Crystal, Space group, Theory, Result
Cu3IrO5, P-1, r2SCAN meta-GGA, largest atomic moment 0.59 μB; magnetisation 0.00 T; lead of parallel spins over the best other order -9 meV per magnetic atom
MgTi2Se3, P63/mmc, r2SCAN meta-GGA, largest atomic moment 1.32 μB; magnetisation 0.00 T; size of the spin polarisation at Fermi level 0.00 %; lead of parallel spins over the best other order -96 meV per magnetic atom
Co2Al2S5, P-3m1, r²SCAN+rVV10, largest atomic moment 2.39 μB; magnetisation 0.00 T
LiMnTe2, P-3m1, r2SCAN meta-GGA, largest atomic moment 4.15 μB; magnetisation 0.49 T; size of the spin polarisation at Fermi level 99 %; lead of parallel spins over the best other order 39 meV per magnetic atom